Compound, Symmetry, Theory, Calculated energy gap [eV]
SrLaCuSe₃, "Pnma, No. 62", DFT-HSE06, 2.08
Ba₄Pd₂HfO₈, "Immm, No. 71", DFT-HSE06, 1.74
barytocalcite barium calcium carbonate, -, DFT-HSE06, 6.72
Rb₂Si₄O₉, "P6₃/m, No. 176", DFT-HSE06, 6.66